Calculated properties

Compound, Functional, Result
H|Si1Ge1|H with 19×10¹² holes per cm², "Quantum ESPRESSO (PBE, charged gate)", Stark shift ΔE_g -34 meV; V_gate -1.48 V; capacitive equivalent thickness 1.77 nm
H|Ge2|CN with 14.5×10¹² holes per cm², "Our DFT code (LDA, charged gate)", Stark shift ΔE_g -28 meV
H|Si5|H at +1.5% strain with 16×10¹² electrons per cm², DFT (r2SCAN), Stark shift ΔE_g -60 meV
F|Si2|CH3 at −1% strain with 15×10¹² holes per cm², "VASP (PBE, rigid bands)", Stark shift ΔE_g 17 meV; capacitive equivalent thickness 1.81 nm
F|Si2Ge1|H at +1% strain with 20×10¹² holes per cm², "Our DFT code (LDA, charged gate)", Stark shift ΔE_g -63 meV
Br|Si3|H at −2.6% strain with 5×10¹² electrons per cm², "VASP (PBE, rigid bands)", Stark shift ΔE_g 28 meV
H|Ge1Si1Ge1|H at +0.5% strain with 15×10¹² electrons per cm², DFT (r2SCAN), Stark shift ΔE_g -25 meV; V_gate 2.14 V; capacitive equivalent thickness 1.71 nm
H|Si1Ge1|CN at +2.5% strain with 20×10¹² electrons per cm², "Our DFT code (LDA, charged gate)", Stark shift ΔE_g -34 meV
CN|Ge1Si1Ge1|NC at −3% strain with 8.3×10¹² electrons per cm², "Our DFT code (LDA, rigid bands)", Stark shift ΔE_g -27 meV; capacitive equivalent thickness 1.81 nm
H/Si₅/H under 0.5% tensile strain at an electron concentration of 1.7×10¹³ cm⁻², DFT (r2SCAN), Stark shift ΔE_g -58 meV
F–Ge₁Si₁Ge₂–H stretched by 1.2% and carrying 15×10¹² e⁻/cm², "Our DFT code (LDA, rigid bands)", Stark shift ΔE_g -29 meV
"H/Ge₂Si₂/CN (strain +3%, areal hole density 1.45e13 cm⁻²)", "Our DFT code (LDA, charged gate)", Stark shift ΔE_g 19 meV
H|Si1Ge2Si1|CH3 at +1.6% strain with 21×10¹² electrons per cm², "VASP (PBE, rigid bands)", Stark shift ΔE_g -22 meV; V_gate 2.70 V; capacitive equivalent thickness 1.80 nm
F|Ge2|F at +1.5% strain with 15×10¹² electrons per cm², "Quantum ESPRESSO (PBE, charged gate)", Stark shift ΔE_g -10 meV
CN|Si3Ge1Si1|H with 20×10¹² holes per cm², "Our DFT code (LDA, charged gate)", Stark shift ΔE_g -125 meV
H|Si3|Br at −1.5% strain with 5×10¹² electrons per cm², "Our DFT code (LDA, rigid bands)", Stark shift ΔE_g -56 meV
H|Ge3|H at +0.5% strain with 4×10¹² electrons per cm², "VASP (PBE, rigid bands)", Stark shift ΔE_g -18 meV; V_gate 1.12 V